{"compound": "In3P2As", "space_group": "I4/mmm", "system": "Pb substituting for In (next to 4 As and 2 P), 16.7% Pb", "method": "r2SCAN", "DOS near EF (about ±0.4 eV) [states/eV per atom]": 0.457}
{"compound": "SrCoO2", "space_group": "P3121", "method": "PBE", "DOS near EF (about ±0.4 eV) [states/eV per atom]": 0.551, "DOS spin polarization near EF [%]": -67.30, "maximum spin magnetic moment on a single atom [Bohr magnetons]": 2.378}
{"compound": "FeCoPtNi", "space_group": "P2/m", "system": "zinc at the iron position (ZnFe), x_Zn = 25%", "method": "PBEsol", "DOS near EF (about ±0.4 eV) [states/eV per atom]": 0.988, "DOS spin polarization near EF [%]": -46.08, "net spin magnetic moment per cell [Bohr magnetons]": 17.97, "maximum spin magnetic moment on a single atom [Bohr magnetons]": 2.831}
{"compound": "HfZrTi2N4", "space_group": "P-1", "system": "V substituting for Ti, 1 in 8", "method": "LDA", "DOS near EF (about ±0.4 eV) [states/eV per atom]": 0.406}
{"compound": "ScHf3Al12", "space_group": "P4mm", "system": "indium at the aluminum position (InAl) (site 7 of 8), sublattice concentration 1/24", "method": "r2SCAN", "DOS near EF (about ±0.4 eV) [states/eV per atom]": 0.262}
{"compound": "LiPd2Sn", "space_group": "Fm-3m", "system": "neutral vacant palladium site (VPd), 32 atoms per supercell", "method": "SCAN", "DOS near EF (about ±0.4 eV) [states/eV per atom]": 0.361}
{"compound": "ZrNbN2", "space_group": "P-6m2", "system": "neutral Nb vacancy, 36-atom cell", "method": "r2SCAN", "DOS near EF (about ±0.4 eV) [states/eV per atom]": 0.356}
{"compound": "TaMoSe4", "space_group": "P-6m2", "system": "iodine at the selenium position (ISe) (next to 3 Mo), sublattice concentration 1/16", "method": "optB88-vdW", "remark": "doubtful: the average over energy may be far from the value at the Fermi level itself, and can even change the other way", "DOS near EF (about ±0.4 eV) [states/eV per atom]": 0.428}
{"compound": "Ti4Co7Ge6", "space_group": "Im-3m", "system": "gold at the cobalt position (AuCo) (4-fold site), x_Au = 14.3%", "method": "PBE", "DOS near EF (about ±0.4 eV) [states/eV per atom]": 0.772, "DOS spin polarization near EF [%]": 20.70, "net spin magnetic moment per cell [Bohr magnetons]": 2.632, "maximum spin magnetic moment on a single atom [Bohr magnetons]": 0.629}
{"compound": "Co3Ga", "space_group": "P6_3/mmc", "system": "germanium at the gallium position (GeGa), sublattice concentration 1/6", "method": "PBEsol", "DOS near EF (about ±0.4 eV) [states/eV per atom]": 1.371, "DOS spin polarization near EF [%]": -63.70, "net spin magnetic moment per cell [Bohr magnetons]": 21.72, "maximum spin magnetic moment on a single atom [Bohr magnetons]": 1.278}
{"compound": "Mo3CP2", "space_group": "R32", "method": "PBEsol", "DOS near EF (about ±0.4 eV) [states/eV per atom]": 0.429, "polycrystalline shear modulus in the Voigt-Reuss-Hill approximation [GPa]": 143.8, "aggregate Young's modulus Y (VRH) [GPa]": 366.0, "elastic stiffness c11 [GPa]": 398.9, "elastic stiffness c12 [GPa]": 170.1, "elastic stiffness c13 [GPa]": 193.9}
{"compound": "CoNi3Si8", "space_group": "Pm-3m", "system": "neutral Co interstitial, 24-atom cell", "method": "PBEsol", "DOS near EF (about ±0.4 eV) [states/eV per atom]": 0.202}